DFT (LDA) gives TaNbWSi6 (Fmm2) a formation enthalpy of -0.5 eV atom⁻¹.
rMS-RPBEl predicts that CrNiF6 (R-3) (remark: doubtful: it includes the strain energy of another functional's geometry) has a formation enthalpy of -2.1 eV atom⁻¹.